* Al4As3P in P-43m: PET-OMAD-S (machine-learned potential) lowest optical phonon frequency at Γ (imaginary shown as negative) 89.01 1/cm